Calculated properties

When Ag is calculated with PBE (remark: doubtful), the density of states within about 0.2 eV of the Fermi level is 0.262 states/eV per atom.